Calculations on the reaction GeCl2(g) → GeCl2* (addition to dangling bonds; the Ge atom bridges the two sites) at the two atoms of the upper terrace's last dimer (bare Si and bare Si) on clean 2×1-reconstructed Si(001) surface containing rebonded SB steps (periodic surface cell, 4.73 nm²) with HSE06-D3(BJ)//r2SCAN+rVV10 (remark: not checked against measurements; other bonds change too; the steps were kept buckled, though a level form with spins is lower in some methods) yield a reaction energy (from the separated reactants to the product) of -1.82 eV.
With LAK on r2SCAN geometries, we obtain for an O atom (bonded to 2 In and 1 Ga; 3.02 Å from the defect) at interstitial H (charge +1; as a hydroxyl; nearest metals Ga at 2.6 Å, Zn at 2.7 Å, In at 2.7 Å, In at 3.0 Å and In at 3.0 Å) in a-InGaZnO4 (cooling rate 270 K/ps) (remark: such values missed their lab check; a learned potential made the glass; includes a lasting rearrangement of the glass) a quadrupole coupling C_Q of ¹⁷O of 5.53 MHz.
With DFT (PBEsol), we obtain for the band of the rock of CH3 bonded to Si (mixed with the antisymmetric Si-C stretch of CH3 bonded to Si; the 2nd highest in wavenumber of 3 such; 2 modes per cell) at the reacting site after the step N-H* + SiMe2(NMe2)2 → N-SiMe2(NMe2)* + HNMe2 on (0001)-oriented β-Si3N4 with 6.0 NH2 and 6.0 NH surface species per nm² (supercell cross-section 1.5 nm²) (remark: such values missed their lab check in r2SCAN+rVV10; the product may have lower forms) a harmonic wavenumber (intensity-weighted mean) of 760 cm-1.
Calculations on a pair of neutral Fe and Xe atoms in vacuum (lowest electronic state found, relative to the separated-atom limit) with scalar-relativistic LDA (remark: not checked against measurements) yield an interaction energy (0.3 Å apart) of 8657.0 eV, an interaction energy (0.35 Å apart) of 5843.6 eV, an interaction energy (0.4 Å apart) of 4095.0 eV, an interaction energy (0.45 Å apart) of 2933.9 eV, an interaction energy (0.5 Å apart) of 2098.1 eV and an interaction energy (0.6 Å apart) of 1126.9 eV.
Calculations on the reaction O-H* + Si(nPr)Cl3 → O-SiCl3* + C3H8 (first ligand exchange) on α-cristobalite SiO2(101) surface with a single-silanol density of 4.9 nm⁻² (periodic surface cell, 1.63 nm²) with HSE06-D3(BJ)//r2SCAN+rVV10 (remark: not checked against measurements) yield an adsorption energy before reaction (negative if bound) of -0.67 eV, a reaction energy (from the separated reactants to the separated products) of -1.31 eV, a reaction energy (from the separated reactants to the separated products, at the best site found) of -1.38 eV, a reaction energy (from the separated reactants to the adsorbed products, before desorption) of -1.64 eV and a desorption energy of the gaseous product of 0.33 eV.
With r2SCAN+rVV10, we obtain for layered hexagonal (held flat) GaN with Y on 8.33% of the cation sites (clamped to the wurtzite phase's (0001) plane at +2% biaxial strain, one quasi-random Ga44Y4N48 cell) (remark: not checked against measurements) an energy relative to the wurtzite film of 416.5 meV per formula unit.
Calculations on a single interstitial La atom in a-Si2N2O (charge state +2, EF at midgap, averaged over the lowest-energy site of each cell) with HSE06 on r2SCAN geometries (remark: not checked against measurements; a learned potential made the glass; charge or spin leaves the guest in some cells; the guest binds to a flaw of the glass in some cells; the glass settled further in some cells) yield a solution energy (against a free La atom) of -4.67 eV.
Calculations on the gas-phase dissociative ionization e⁻ + BMe(OH2) → BMe⁺ + H2O + 2 e⁻ with ωB97M-V//ωB97X-D3(BJ) (remark: not checked against measurements) yield a thermochemical threshold energy at 0 K of 8.97 eV.
Calculations on I_Se defect in a free-standing InSe monolayer with r2SCAN+rVV10 (remark: depends on the cell's size; not checked against measurements) yield a formation energy when neutral (from solid I and solid Se) of 1.65 eV.
With ωB97M-V without VV10//ωB97X-D3(BJ), we obtain for gaseous RhBr4 (name: rhodium tetrabromide) a dipole moment of 0.01 D.
With PBE0-D3(BJ)//ωB97X-D3(BJ), we obtain for the gas-phase DEA channel C2F5 + e⁻ → CF3⁻ + CF2 (parent molecule: pentafluoroethyl radical) (remark: not checked against measurements) a thermochemical threshold energy at 0 K of 1.08 eV.
With rev-vdW-DF2, we obtain for an ordered monolayer of the thiol C11H24OS (R-SH → RS* + ½ H2, R = 11-hydroxyundecyl) on bare (0001)-oriented ruthenium surface (molecular coverage 3.97 nm⁻², 1 per periodic cell) (remark: not checked against measurements) a reaction energy per molecule (from the uncoated surface and the gas, negative if favourable) of -3.11 eV, a reaction energy per area (from the uncoated surface and the gas, negative if favourable) of -12.3 eV/nm² and a work function of the uncoated surface of 5.34 eV.
Calculations on the gas-phase dissociation SiMe3(NEt2) → SiMe2(NEt2) + CH3 with ωB97M-V//ωB97X-D3(BJ) (remark: not checked against measurements) yield a bond dissociation energy at 0 K of 3.95 eV.
With detailed balance with unit sticking on optB88-vdW//rev-vdW-DF2, we obtain for SiI3N(CH3)2 adsorbed on the Si-terminated TiSi(210) surface (b < c < a) (remark: the same calculation in rev-vdW-DF2 missed its lab check on binding energies) a log10 of the desorption rate constant in s⁻¹ (200 °C) of 3.2, a log10 of the desorption rate constant in s⁻¹ (300 °C) of 5.8 and a log10 of the desorption rate constant in s⁻¹ (400 °C) of 7.6.
With ωB97M-V/SMD//B3LYP-D4 with 12 explicit outer waters, we obtain for the aqueous equilibrium [Co(H2O)6]²⁺ + C5H7O2⁻ ⇌ [Co(C5H7O2)(H2O)4]⁺ + 2 H2O (ligand, in any protonation state: acetylacetonate) (remark: this method missed its lab check; the method's mean absolute error on like measurements is 1.8 log units) a log10 of the binding constant at 25 °C of 7.8 and a standard Gibbs energy of reaction at 25 °C of -44.2 kJ/mol.
With LAK on r2SCAN geometries, we obtain for an In atom (neighbours O at 2.15, 2.19, 2.21 and 2.24 Å; nearest metal Ga at 3.12 Å; 2.0 Å from the defect) with the most spin in its sphere at an O vacancy holding one H (charge 0; as H on metal; the missing O was bonded to 1 In, 1 Ga and 1 Zn; nearest metals Ga at 1.9 Å, In at 2.0 Å, Zn at 2.3 Å, In at 2.8 Å and Ga at 3.0 Å) in amorphous In-Ga-Zn oxide (In:Ga:Zn = 3:2:1) (remark: not checked against measurements; a learned potential made the glass; it may ionize in a larger cell; the isotropic part lacks core polarization; this form is never the stable one in HSE06) an isotropic ¹¹⁵In hyperfine coupling of 4745 MHz, a principal ¹¹⁵In hyperfine value (smallest in size) of 4663 MHz, a principal ¹¹⁵In hyperfine value (middle in size) of 4665 MHz and a principal ¹¹⁵In hyperfine value (largest in size) of 4908 MHz.
Calculations on F(O) in monoclinic gallium(III) oxide (4i Wyckoff site, 3 Ga neighbours, mean distance 1.91 Å) with hybrid DFT (HSE06) (remark: this method missed its lab check) yield a highest stable charge of 1 e and a lowest stable charge of 0.00 e.
Calculations on the reaction Ge-O + HF → Ge-F + H-O of one molecule with one Ge-O bond in GeO2 (amorphous) (one scissile bond of 1.73 Å selected for a low-lying transition state, with 4 O around the target Ge and 2 Ge around the leaving O, whose other bond is at 130° to it) with r2SCAN+rVV10 (remark: this method missed its lab check on reaction energies; a learned potential made the glass; other bonds change too; the attacked bond doesn't fully break) yield a free energy of reaction (each gas at 1 bar, 25 °C) of 0.07 eV, a free energy of reaction (each gas at 1 bar, 400 °C) of 0.66 eV and a free energy of reaction (each gas at 1 bar, 900 °C) of 1.42 eV.
Calculations on a pair of neutral Sb and Te atoms in vacuum (lowest unrestricted SCF solution located) with scalar-relativistic r2SCAN yield a net number of unpaired spins (2.4 Å apart) of 1.
With CCSD(T) with measured sublimation enthalpies and rev-vdW-DF2's formation energy of the solid, we obtain for the reaction 11/2 AlH3(N(CH3)3)(g) + TaF5(g) → Al3Ta(s) + 5/2 AlHF2(g) + 11/2 N(CH3)3(g) + 7 H2(g) a reaction enthalpy at 298 K of -1.29 eV.
With r2SCAN+rVV10//rev-vdW-DF2, we obtain for MoCl5 adsorbed on Si-terminated tetragonal MoSi2(112) (remark: the same calculation in rev-vdW-DF2 missed its lab check on binding energies; some starts fell apart, so it may be short-lived) a harmonic free energy of adsorption at 10 Pa (200 °C) of -2.29 eV, a harmonic free energy of adsorption at 10 Pa (300 °C) of -2.00 eV and a harmonic free energy of adsorption at 10 Pa (400 °C) of -1.71 eV.
With PBEsol (partly with r2SCAN force constants) + T-matrix and Boltzmann transport, we obtain for F(i) in zinc(II) oxide (1E20 defects/cc, defect charge -1, free-carrier scattering off) (remark: the same calculation in r2SCAN missed its lab check on dopants that give free carriers; the defect's scattering is probably a little low; the longest shear waves are probably too slow) a mean phonon-defect scattering rate (0.5 THz) of 0.036 ns⁻¹ and a mean phonon-defect scattering rate (1 THz) of 0.51 ns⁻¹.
Calculations on the C(O)–Si(Hf) complex in monoclinic hafnia (q = -2, 4-coordinate O site, point group C1) with RPBE at r2SCAN's lattice yield a mean distance from Si to 2 O neighbours (for the defect's Si) of 1.694 Å and a bond length C-Si (at the defect) of 1.835 Å.
Calculations on the reaction C4H12NSi* + H2 → C4H13NSi + H* at a full inhibitor layer of bis(dimethylamino)dimethylsilane (bound by SiMe2(NMe2)2 → SiC4H12N* + C2H6N*; 1.1 per nm²) on TiN (100), bare (1.78 nm² supercell, gas pressure 10 Pa) with transition-state theory on r2SCAN+rVV10 (remark: this method missed its lab check on layers' densities and losses; its electronic state is in doubt; other bonds change too) yield a log10 of the net rate per site in s⁻¹, ignoring competing reactions (150 °C) of -25.6, a log10 of the net rate per site in s⁻¹, ignoring competing reactions (250 °C) of -20.1, a log10 of the net rate per site in s⁻¹, ignoring competing reactions (350 °C) of -16.4 and a log10 of the net rate per site in s⁻¹, ignoring competing reactions (450 °C) of -13.7.